At the DFT-LDA level, Ag3SO4F (P-43m) (-3.6% biaxial strain in the (001) plane) shows a hole eff. mass (directional harmonic avg.) of 1.336 m₀, a ΔE vs. the undeformed cell of 5.842 meV per atom and a mean biaxial stress (tension positive) of -2.285 GPa. At the GGA-PBEsol level, La2Zr2Se7 (Fd-3m) shows a hole eff. mass (directional harmonic avg.) of 0.218 m₀.